Computed values

* Pt3Ge in C2/m, #12: r2SCAN meta-GGA DOS at E_F 0.18 per eV per atom
* ZrPtGe in Pnma, #62: r2SCAN meta-GGA DOS at E_F 0.067 per eV per atom
* CaLaPd2Zn2 in P-3m1, #164: r2SCAN meta-GGA DOS at E_F 0.74 per eV per atom
* Sc8PTe3Se3 in R-3m, #166: r2SCAN meta-GGA DOS at E_F 0.43 per eV per atom